Simulation summary

r2SCAN predicts that ZrRuSi (P6̄2m, No. 189) has an Im ε_inter at ħω = 0.5 eV of 17, an Im ε_inter at ħω = 0.75 eV of 22, an Im ε_inter at ħω = 1 eV of 21, an Im ε_inter at ħω = 1.25 eV of 23, an Im ε_inter at ħω = 1.5 eV of 18 and an Im ε_inter at ħω = 2 eV of 27. r2SCAN gives Sc₃Rh₅B₂ (P4/mbm, No. 127) an Im ε_inter at ħω = 0.5 eV of 44, an Im ε_inter at ħω = 0.75 eV of 32, an Im ε_inter at ħω = 1 eV of 36, an Im ε_inter at ħω = 1.25 eV of 28, an Im ε_inter at ħω = 1.5 eV of 23 and an Im ε_inter at ħω = 2 eV of 15. r2SCAN gives Sr₂In₂Al (C2/m, No. 12) an Im ε_inter at ħω = 3 eV of 12 and an Im ε_inter at ħω = 5 eV of 3.9. r2SCAN+rVV10 predicts that NiAs-type ScTe has an Im ε_inter at ħω = 3 eV of 5.6 and an Im ε_inter at ħω = 5 eV of 8.1. r2SCAN gives YRh (Cmcm, No. 63) an Im ε_inter at ħω = 3 eV of 14 and an Im ε_inter at ħω = 5 eV of 5.6. r2SCAN predicts that Sc₆NiSe₂ (P6̄2m, No. 189) has an Im ε_inter at ħω = 0.5 eV of 47, an Im ε_inter at ħω = 0.75 eV of 33, an Im ε_inter at ħω = 1 eV of 24, an Im ε_inter at ħω = 1.25 eV of 27, an Im ε_inter at ħω = 1.5 eV of 22 and an Im ε_inter at ħω = 2 eV of 14. r2SCAN predicts that La₂Ir₄GeAs₃ (P4̄m2, No. 115) has an Im ε_inter at ħω = 3 eV of 13 and an Im ε_inter at ħω = 5 eV of 10. r2SCAN predicts that MnCoIr₂ (I4̄m2, No. 119) has an Im ε_inter at ħω = 3 eV of 24 and an Im ε_inter at ħω = 5 eV of 7.6.